DFT results

| formula | case | method | remark | Arrhenius activation energy of molecular desorption at 250 °C [eV] | log10 of the molecular desorption rate constant in s⁻¹ at 150 °C | log10 of the molecular desorption rate constant in s⁻¹ at 250 °C | log10 of the molecular desorption rate constant in s⁻¹ at 350 °C |
|---|---|---|---|---|---|---|---|
| amorphous SiO₂ with a methylated surface, used as a model of SiOCH, having 2.8 Si-CH₃ and 1.4 OH per square nanometer | tetrakis(dimethylamido)hafnium adsorbed on a full inhibitor layer of acetic acid (bound by AcOH + OH* → C2H3O2* + H2O; 0.7 per nm²), 1.45 nm² supercell | transition-state theory on ωB97M-V//r2SCAN+rVV10 | not checked against measurements; one patch of a glass that a learned potential made; the slab may have a lower form; with estimated vibrations | 0.78 | 9.8 | 11.6 | 12.8 |